{"formula": "SrAgTe2S4", "sg": "I-42m, No. 121", "xc": "r2SCAN meta-GGA", "states at Fermi level with spin-orbit coupling [per eV per atom]": 0.23}
{"formula": "Pb2CdOsO6", "sg": "P2_1/c, No. 14", "xc": "r2SCAN meta-GGA", "states at Fermi level with spin-orbit coupling [per eV per atom]": 0.19}
{"formula": "TaPd2Pt8", "sg": "C2/m, No. 12", "xc": "r2SCAN meta-GGA", "states at Fermi level with spin-orbit coupling [per eV per atom]": 0.96}
{"formula": "Pd6Au5In", "sg": "Immm, No. 71", "xc": "r2SCAN meta-GGA", "states at Fermi level with spin-orbit coupling [per eV per atom]": 0.30}
{"formula": "BaNi2Bi2", "sg": "C2/m", "xc": "r2SCAN meta-GGA", "states at Fermi level with spin-orbit coupling [per eV per atom]": 0.74}
{"formula": "Ba2IrGa3", "sg": "P6_3/mmc, No. 194", "xc": "r2SCAN meta-GGA", "states at Fermi level with spin-orbit coupling [per eV per atom]": 0.59}
{"formula": "BaRhSnGe2", "sg": "I4mm, No. 107", "xc": "r2SCAN meta-GGA", "states at Fermi level with spin-orbit coupling [per eV per atom]": 0.34}
{"formula": "Ba2Pt3AuSn4", "sg": "P-4m2, No. 115", "xc": "r2SCAN meta-GGA", "states at Fermi level with spin-orbit coupling [per eV per atom]": 0.49}